SrCa2Te2Se (C2/m) by mBEEF (remark: doubtful: it includes the strain energy of another functional's geometry) => energy of mixing ΔE_mix (reference states: SrCa2Te3 and SrCa2Se3, both in space group P-3m1) 20.85 meV/atom